Simulation summary

r2SCAN+rVV10 gives a regular Ge-Ge bond near the interface of GeO2 on Ge(001) (1.1 Å into the Ge from interface 1, total charge 0, reaction: Ge-Ge + HCl → Ge-Cl + H-Ge) (remark: one path at one site in one model; may include a change elsewhere in the stack; an end point may not be fully relaxed; not checked against measurements) an EIS − E(site⁰) − E(HCl, gas) of 0.21 eV and a transition-state energy relative to the isolated neutral site and gas-phase HCl of 2.03 eV.